When tantalum(IV) selenide (R-3m) is calculated with HSE06+D3(BJ), the density of states within about 0.2 eV of the Fermi level is 0.394 states/eV per atom. We ran optB86b-vdW+SOC on MnPt2Sb (I4/mmm) (on the lattice of MnRh2Sb) and found that its density of states within about 0.2 eV of the Fermi level is 0.683 states/eV per atom, its largest spin moment on one atom is 3.530 μB and its largest orbital moment on one atom, in size is 0.028 μB. We ran SOGGA on Co5PdNi2 (R3m) (at 15 GPa) and found that its density of states within about 0.2 eV of the Fermi level is 1.146 states/eV per atom, its spin polarisation near the Fermi level is -71.22 % and its largest spin moment on one atom is 1.685 μB. When Ru2AgSn4 (R-3m) is calculated with r²SCAN, the density of states within about 0.2 eV of the Fermi level is 0.532 states/eV per atom.